Zr3V2Ga3 in P63/mcm / r2SCAN meta-GGA / modulus of the vanadium nuclear quadrupole coupling e²Qq/h 4.24 MHz / position of the highest-frequency peak in the vanadium NQR spectrum 0.909 MHz / principal component of the electric field gradient at the gallium site 5.88 ×10²¹ V/m² / gallium electric field gradient (EFG) asymmetry parameter 0.13 / modulus of the gallium nuclear quadrupole coupling e²Qq/h 24.3 MHz / position of the highest-frequency peak in the gallium NQR spectrum 12.2 MHz
Sc2ZrRh3 in P4/mmm / r2SCAN meta-GGA / modulus of the zirconium nuclear quadrupole coupling e²Qq/h 2.33 MHz / position of the highest-frequency peak in the zirconium NQR spectrum 0.700 MHz